Q: What does PBEsol (partly with r²SCAN force constants) + T-matrix and Boltzmann transport give for Zn_Ga in β-Ga₂O₃ (tetrahedral Ga site, charge -1, no free-carrier scattering, averaged over directions) (remark: the same calculation in r2SCAN missed its lab check on dopants that give free carriers; the defect's scattering is probably a little low)?
A: The lattice thermal conductivity κL (300 K, 1e17 defects/cm³) is 17.0 W/(m·K), the kL (300 K, defect conc. 1e18 cm⁻³) is 17.0 W/(m·K), the lattice thermal conductivity κl (300 K, 1e19 defects/cm³) is 16.9 W/(m·K), the κL at 300 K with 1 × 10²⁰ defects/cm³ is 16.1 W/(m·K) and the lattice part of the thermal conductivity at 300 K with 1 × 10²¹ defects per cm³ is 12.2 W/(m·K).

Task: estimate the r²SCAN+rVV10 result for Ga₂S₃ (monolayer, structure type α-In₂Se₃) (in a form with sixfold metals and the middle anion moved along a lattice vector, on the polar form's lattice) (remark: not checked against measurements).
Answer: relative energy with respect to the polar structure 92.14 meV per 5-atom cell

Q: What does DFT-HSE06 give for Al on Sn's site in rutile SnO2 (P42/mnm) (charge +1, spin 1, about C1 symmetry, nucleus: Sn with 6 O at 2.02 to 2.24 Å, 2.24 Å from the atom with the most spin) (remark: the isotropic part lacks core polarization)?
A: The A(¹¹⁹Sn) principal value (smallest in magnitude) is 45.6 MHz, the intermediate-magnitude principal value of the ¹¹⁹Sn hyperfine tensor is 48.0 MHz and the largest-magnitude ¹¹⁹Sn A-tensor principal component is 55.2 MHz.

Task: estimate the LAK on r²SCAN geometries result for a Zn atom (bonded to 4 O at 1.92 to 2.01 Å) in amorphous InGaZnO4 (defect-free, quenched sample 4) (remark: such values missed their lab check; a learned potential made the glass; the sign means little, as η is near 1).
Answer: ⁶⁷Zn quadrupolar coupling constant C_Q -18.7 MHz

Q: What does LAK on r²SCAN geometries give for an O atom (bonded to 3 In and 1 Zn; 3.83 Å from the defect) at interstitial H (charge +1; as a hydroxyl; nearest metals Zn at 2.4 Å, In at 2.7 Å, In at 2.9 Å, In at 2.9 Å and In at 2.9 Å) in a-InGaZnO (In:Ga:Zn = 5:1:3) (remark: such values missed their lab check; a learned potential made the glass; includes a lasting rearrangement of the glass)?
A: The ¹⁷O QCC (C_Q) is 2.69 MHz.

Q: What does PBE0-D3(BJ)//ωB97X-D3(BJ) give for PO₂(OH) → PO(OH) + O (gas phase) (remark: not checked against measurements)?
A: The dissociation energy at 0 K is 4.92 eV.

Q: What does HISS give for amorphous indium gallium zinc oxide with In:Ga:Zn = 4:1:1 (remark: a learned potential made the glass; larger cells give narrower gaps)?
A: The calculated gap with band-tail states included is 3.11 eV.

Q: What does HSE06 + transition-state theory with r²SCAN prefactors give for interstitial H₂ in amorphous In-Zn-O (In:Zn = 2:1) (mean over sites beside voids) (remark: a learned potential made the glass; not checked against measurements; only 4 of 8 sites gave a value)?
A: The log10 of the lowest-barrier hop rate per second, H₂ → H on metal + hydroxyl, charge 0, 100 °C is 5.7, the log10 of the lowest-barrier hop rate per second, H₂ → H on metal + hydroxyl, charge 0, 250 °C is 7.5 and the log10 of the lowest-barrier hop rate per second, H₂ → H on metal + hydroxyl, charge 0, 400 °C is 8.5.